First-principles data

## Cu4MnTe4 (space group I-42m)
PET-OMat-S (machine-learned potential) results
bulk modulus: 51 GPa

## Sc2Cu6Ge (space group No. 12)
SevenNet-0 (machine-learned potential) results
remark: doubtful: it relaxed to a cell whose proportions differ from the given one's by over 8%
bulk modulus: 105 GPa

## Hg6SeSTe4 (space group No. 8)
Stillinger-Weber (force field) results
bulk modulus: 47 GPa

## NiAlNO (space group No. 129)
r²SCAN results
bulk modulus: 174 GPa

## CuHg2AlTe4 (space group No. 31)
PET-OMat-S (machine-learned potential) results
bulk modulus: 40 GPa

## Ti6Ga2O (space group No. 225)
GGA-PBEsol results
bulk modulus: 148 GPa

## Zr2AgAl (space group No. 139)
EAM (force field) results
bulk modulus: 100 GPa

## MgAgPdZn (space group Pmmm)
PET-OMat-S (machine-learned potential) results
bulk modulus: 92 GPa

## Pb2Sn2SeTe3 (space group No. 12)
GGA-PBEsol results
bulk modulus: 47 GPa

## Sc5Sb4Bi (space group Immm)
PET-OMat-S (machine-learned potential) results
bulk modulus: 61 GPa

## KRbReBr6 (space group No. 216)
GGA-PBEsol results
remark: not the ground state
bulk modulus: 14 GPa

## MgZr2N (space group R3m)
GGA-PBEsol results
bulk modulus: 99 GPa

## MgZnSi2Sb2As2 (space group C2)
r²SCAN results
bulk modulus: 59 GPa

## Ta2AuAl (space group No. 123)
GGA-PBEsol results
bulk modulus: 191 GPa

## ScZrGa4 (space group No. 44)
GGA-PBEsol results
bulk modulus: 106 GPa

## YScTe3 (space group No. 11)
PET-OMAD-S (machine-learned potential) results
bulk modulus: 29 GPa

## Pd3Ni7 (space group No. 12)
MEAM (force field) results
bulk modulus: 187 GPa

## Ti10TaNb (space group C2/m)
r²SCAN results
bulk modulus: 124 GPa

## Ba2RhAuN (space group No. 123)
HSE results
bulk modulus: 63 GPa

## La5TlSeS3 (space group Cm)
PET-MAD-S 1.6 (machine-learned potential) results
bulk modulus: 81 GPa

## NiPt5Al2 (space group No. 139)
r²SCAN results
bulk modulus: 237 GPa

## ZrGe2N4 (space group No. 9)
SevenNet-0 (machine-learned potential) results
bulk modulus: 108 GPa

## HfZrTi3N5 (space group No. 160)
MACE-MPA-0 (machine-learned potential) results
bulk modulus: 261 GPa

## K5HBr4 (space group I4/mmm)
PET-OMat-S+D3(BJ) (machine-learned potential) results
bulk modulus: 14 GPa

## Ag6CuPt7 (space group No. 38)
MACE-MPA-0 (machine-learned potential) results
bulk modulus: 141 GPa

## MnIr3Al2 (space group No. 164)
r²SCAN results
bulk modulus: 239 GPa

## Cs3RbCd2Sn2Te8 (space group P222)
PET-MAD-S 1.6+D3(BJ) (machine-learned potential) results
bulk modulus: 19 GPa

## Hf3ZrN (space group No. 221)
HSE results
bulk modulus: 145 GPa

## SiGe2 (space group No. 20)
GFN1-xTB (tight binding) results
bulk modulus: 60 GPa

## Y3PdIn2Al3 (space group No. 189)
PET-OMat-S (machine-learned potential) results
bulk modulus: 74 GPa

## LaNiPt3Ga6 (space group No. 187)
GGA-PBEsol results
bulk modulus: 141 GPa

## Sc6Pd2Ga3Sn (space group I4mm)
GGA-PBEsol results
bulk modulus: 91 GPa